DFT results

Within PBEsol, intermetallic Co4Ga (space group I4/m, tetragonal) (remark: without LO-TO splitting) is found to have an ω_max(Γ) of 270 cm⁻¹.